Calculated properties

Crystal; Functional; Remark; Result
the reaction (Cp)* + O* → cyclo[CCHCHCHCH]* + OH* on Ir(100); harmonic transition-state theory on optB88-vdW//rev-vdW-DF2; the same calculation in rev-vdW-DF2 missed its lab check on barriers; "log10 of the forward rate constant in s⁻¹ (200 °C, per site at unit coverages) 1.0; log10 of the forward rate constant in s⁻¹ (300 °C, per site at unit coverages) 3.0; log10 of the forward rate constant in s⁻¹ (400 °C, per site at unit coverages) 4.4; log10 of the backward rate constant in s⁻¹ (300 °C, per site at unit coverages) 7.9"
CH3CH2CH* → CH3CH2C* + H* on the Al-terminated Ni2Al3(10-11) surface; harmonic transition-state theory on rev-vdW-DF2; this method missed its lab check on barriers; "log10 of the forward rate constant in s⁻¹ (200 °C) 0.5; log10 of the forward rate constant in s⁻¹ (300 °C) 2.7; log10 of the forward rate constant in s⁻¹ (400 °C) 4.3; log10 of the backward rate constant in s⁻¹ (300 °C, per site at unit coverages) -2.1"